| formula | case | method | remark | Ta 4f7/2 BE (vs. EF, one-point calibration to experiment) [eV] |
|---|---|---|---|---|
| bare cubic TaN(100), distorted | surface Ta atom (bonded to 5 N, and to N of the adsorbate; 0.5 Å below the adsorbate-free surface's top heavy atom) beside intact adsorbed N2, coverage 0.65 per nm² | PBEsol ΔSCF on r2SCAN+rVV10 geometries | its lab check passed, but had no case like this; the thin slab distorts; the surface is metastable, as it has a lower form; the slab is probably too thin, so it may be 0.4 eV off; its calibration, in a metal, may not carry over | 23.64 |